Simulation summary

compound	space group	case	method	remark	formation enthalpy [eV]
Nb2WMo	P4/mmm, #123	neutral Nb antisite on the W site (Nb_W), 32-atom supercell, referenced to the pure elements	PET-OMAD-S (machine-learned potential)	-	0.0
Sn2Ge3	I41, #80	neutral Sn vacancy (V_Sn), supercell of 30 atoms, under tin-rich conditions	PBEsol	-	1.9
MnRu2As	Fm-3m	neutral Ru vacancy, 32-atom cell, from the pure elements	PBEsol	-	0.1
Ca2Zn3Ga4Al	P-4m2, #115	neutral Zn vacancy (V_Zn) (8-fold site), 30-atom supercell, referenced to the pure elements	r²SCAN+SOC	doubtful: it includes the strain energy of another functional's geometry	1.4
PtGeTe	P213, #198	neutral Ge vacancy (V_Ge), 24-atom supercell, referenced to the pure elements	r²SCAN+SOC	doubtful: it includes the strain energy of another functional's geometry	2.5
AuCu5	P-62m	neutral Cu vacancy (next to 2 Au and 10 Cu), 36-atom cell, Cu-rich	r²SCAN+D3(BJ)	doubtful	1.0
TiTa5Al2C4	P-3m1, #164	neutral Al vacancy (V_Al), 48-atom supercell, referenced to the pure elements	PET-MAD-S 1.6 (machine-learned potential)	-	2.9
Mg2CdZnTe4	Cm, #8	neutral Cd antisite on the Zn site (Cd_Zn), 32-atom supercell, referenced to the pure elements	PBEsol+D3(BJ)	doubtful: it includes the strain energy of another functional's geometry	-0.2
FeSO4	Pnma	neutral O vacancy (1-fold site), 48-atom cell, from the pure elements	r2SCAN	-	3.0
In3Ga4Sb7	P1, #1	neutral In vacancy (V_In) (site 2 of 3), 28-atom supercell, referenced to the pure elements	BEEF-vdW	doubtful: it includes the strain energy of another functional's geometry	1.3
MgAuCu2	P4/mmm, #123	neutral interstitial N (N_i), 32-atom supercell, referenced to the pure elements	PET-MAD-S 1.6 (machine-learned potential)	-	0.5
TiSi2C3	Cm, #8	neutral C vacancy (V_C) (site 2 of 6), 48-atom supercell, referenced to the pure elements	HSE06	-	2.8
ZnN6	P1, #1	neutral Zn vacancy (V_Zn), supercell of 28 atoms, under zinc-rich conditions	MACE-MPA-0+D3(BJ) (machine-learned potential)	-	2.0
rock-salt PbTe	Fm-3m	neutral Pb-on-Te antisite, 32-atom cell, Te-rich	r2SCAN	doubtful	3.2
Sc3InAl2N6	C2/m, #12	neutral In antisite on the Sc site (In_Sc) (site 2 of 2), 36-atom supercell, referenced to the pure elements	r2SCAN	-	4.8
Y5PdCu4	P4/mmm, #123	neutral Pd antisite on the Cu site (Pd_Cu) (site 2 of 2), 40-atom supercell, referenced to the pure elements	PET-OMat-S (machine-learned potential)	-	-1.3